With r²SCAN+rVV10, we obtain for CsTlSb (cesium thallium antimonide) [P-1] a L* of 66, an a* value of 1, a CIELAB b* of -9 and a C*ab of 9.

Calculations on Na3ScPu2S6 (sodium scandium plutonium sulfide) [C2/m] with r²SCAN yield an effective mass of electrons of 37.00 m0.